Mg14NiFeO16 in Pmmm by r²SCAN+U => gap slope with pressure 5.6 meV/GPa, calculated gap slope with log volume -0.95 eV, log moment slope with log volume 0.07, hydrostatic bulk modulus 170 GPa
Sn2TeS in Pmc21 by r²SCAN+rVV10 => energy above hull 43 meV/atom, cohesive energy 3.49 eV/atom, density 5.71 g/cm³, formation energy with spin-orbit coupling -0.349 eV/atom
InTeS2 in R-3m by r²SCAN+rVV10 => formation energy -0.40 eV per atom
Co2P3O10 in P-1 by r²SCAN+U => shear modulus 23.8 GPa, Young's modulus 60.9 GPa, Poisson ratio 0.28, density 2.73 g/cm³, hydrostatic bulk modulus 42.7 GPa, universal anisotropy index 1.5